First-principles data

gold (Fm-3m), Au-site Hf impurity at the edge dislocation (b = 1/2⟨110⟩), b = 1/2⟨110⟩, ξ ∥ ⟨112⟩, (111) glide plane, defect repeated periodically every 10.0 Å along the line / r2SCAN on PBEsol geometries (remark: this method missed its lab check in other metals) / defect–dislocation binding energy, positive for attraction: 0.06 eV
InP (F-43m), Be on In's site at the P core of the perfect 60° dislocation, Burgers vector 1/2⟨110⟩, line along ⟨110⟩, glide plane (111), core structure: glide set, with a 5/7 ring and a single period, one defect per 16.7 Å of line / r2SCAN (remark: this method missed its lab check in Si; includes the potential of a charged line, which depends on the cell) / binding energy of the defect to the dislocation, positive for attraction, Fermi level 63% of the way from VBM to CBM, charge state +1 at the core vs -1 in the bulk: 0.48 eV / defect–dislocation binding energy for q = -1, positive for attraction: 0.21 eV
Al (Fm-3m), S on Al's site at the 1/2⟨110⟩ 60° dislocation, Burgers vector 1/2⟨110⟩, line along ⟨110⟩, glide plane (111), one defect per 8.5 Å of line / PBEsol (remark: the same calculation in r2SCAN missed its lab check) / defect–dislocation binding energy, positive for attraction: 0.64 eV
silicon (Fd-3m), substitutional Zr on the Si site at the interstitial-type Frank partial dislocation, Burgers vector 1/3⟨111⟩, line along ⟨110⟩, fault plane (111), core structure: 5/7 ring, with every atom fourfold, one defect per 15.4 Å of line / HSE06 on r2SCAN geometries (remark: the same calculation in r2SCAN missed its lab check) / defect–dislocation binding energy for q = 0, positive for attraction: 2.25 eV